[DFT (r2SCAN)] ordered Si1.5Ge0.5C (P3m1, No. 156): average DOS within approximately ±0.2 eV of the Fermi level = 0.157 states/eV per atom
[PBE+D3(BJ)] α-quartz silicon(IV) oxide, +0.75% biaxial strain in the (11-20) plane: ΔE vs. the undeformed cell = 0.478 meV per atom, avg. in-plane stress (+ = tension) = 0.847 GPa